r2SCAN+rVV10 predicts that a neutral Se monovacancy in monoclinic Pb4S3Se (space group P2/m) (32-atom supercell) has an average nearest-neighbor outward relaxation at the defect site of -0.126 Å and a maximum change in position of a host atom of 0.159 Å. PBEsol predicts that a Bi-for-Y substitution (next to 1 C, 2 P and 3 S) in rhombohedral Y8CP3S4 (space group R-3m) (1/16 substitution) has an energy of substitution of 3.96 eV.